- GeSi2 (space group I-4m2): PBE0 calculated largest Eg near the Fermi energy 1.829 eV, calculated energy gap between occupied and unoccupied states 1.829 eV
- HfMoN2 (space group P-6m2, no. 187): r2SCAN meta-GGA DOS near EF (about ±0.4 eV) 0.394 states/eV per atom